First-principles data

compound & symmetry & method & remark & result \\
\hline
Li2CdSiSe2Te2 & C2 & r2SCAN & - & ρ 4.359 g/cc; avg. NN distance r$_{NN}$ 2.459 Å; unit-cell parameter a 13.33 Å; unit cell dimension b 6.003 Å; c 5.956 Å; conventional unit cell angle β 114.9 ° \\
NbCu2 & Immm & HSE06 & - & formation energy from the elements 0.15 eV/atom \\
Rh$_3$PtGa$_2$ & P2/m & WC & - & theoretical electronic band gap 0.00 eV \\
In$_2$AsN & P4/mmm & HSE06 & - & DOS within ~0.4 eV of E$_F$ 0.332 states/eV per atom; highest Γ-point phonon frequency of the simulation cell 263.2 cm⁻¹ \\
Ni$_4$LiCu & P2/m & PET-OMat-S (machine-learned potential) & - & highest Γ-point phonon frequency of the simulation cell 506.0 cm⁻¹; alloy formation enthalpy from the P$\bar{3}$m1 parent compounds Ni$_2$Cu and Ni$_2$Li -25.64 meV atom⁻¹ \\
ordered W$_{1.5}$Mo$_{0.5}$CSi & P3m1 & MS0 & - & DOS within ~0.2 eV of E$_F$ 0.525 states/eV per atom \\
MgY$_2$O$_4$ & Imma & PBEsol & without LO-TO splitting & highest phonon wavenumber at q = 0 (without LO–TO splitting) 649 cm⁻¹ \\
V$_3$S$_4$Se$_2$ & P3m1 & r2SCAN+D3(BJ) & - & formation energy from the elements -1.01 eV/atom \\
ScTiPd$_4$Al$_2$ & P4/mmm & MACE-MPA-0 (machine-learned potential) & - & C$_{44}$ 58.89 GPa; Hill-averaged Poisson ratio 0.418; longitudinal sound speed in the polycrystalline material 4.617 km/s; transverse elastic wave velocity in the polycrystal 1.736 km/s; elastic-constant Debye temperature T$_D$ 233.5 K \\
Ca4BiTe2I & I4/mmm & PBEsol & - & orientationally averaged effective hole mass (harmonic average) 0.361 mₑ; Voigt–Reuss–Hill shear modulus 21.78 GPa; Hill-averaged Young's modulus 54.13 GPa; C$_{11}$ 86.87 GPa; C$_{12}$ 12.26 GPa \\
LaSc$_4$ & I4/mmm & PBEsol & - & elastic-constant Debye temperature T$_D$ 254.5 K \\
ordered Mg$_{0.5}$Cd$_{1.5}$Pd & P6/mmm & HSE06 & - & theoretical electronic band gap 0.00 eV \\
SrGa$_2$Ge$_2$O$_8$ & P$\bar{3}$ & SevenNet-l3i5 (machine-learned potential) & - & bulk modulus K 79 GPa \\
TiPdPtTe$_3$Se$_3$ & R3 & vdW-DF3-opt2 & doubtful: it relaxed to a cell whose proportions differ from the given one's by over 8% & formation energy from the elements -0.45 eV/atom \\
ordered Mg$_{0.2}$Cd$_{0.2}$Hg$_{0.6}$Te & R3m & PBEsol & - & bulk modulus K 40 GPa \\
BAl3P3As & Pm & PBEsol & - & longitudinal sound speed in the polycrystalline material 7.450 km/s; transverse elastic wave velocity in the polycrystal 4.220 km/s; elastic-constant Debye temperature T$_D$ 527.5 K \\